Calculated properties

We ran DFT (LDA) on Sn$_2$Si$_3$C$_2$Ge$_3$(11$\bar{2}$0) surface [R3m] (slab thickness = 5.6 Å) and found that its E$_{vac}$ − E$_F$ is 4.87 eV.

We ran DFT-r2SCAN on Hg$_3$CdSeTe$_3$ [Cm] and found that its atomic volume is 33.9 Å³ per atom.

We ran DFT-r2SCAN on a neutral vacancy on the N sublattice (V$_{N}$) (site 2 of 3) in Nb$_4$TaN$_5$ [P$\bar{6}$m2] (40 atoms per supercell) and found that its average DOS within approximately ±0.4 eV of the Fermi level is 0.202 states/eV per atom.

When Sb3GaSe2S2Te2 [Cm] is calculated with r2SCAN+D3(BJ), the calculated density is 5.558 g/cc, the average nearest-neighbor distance is 2.645 angstrom, the unit-cell edge length a is 18.82 angstrom, the unit-cell edge length b is 3.966 angstrom, the c-axis length is 7.325 angstrom and the lattice parameter β (conventional cell) is 94.55 deg.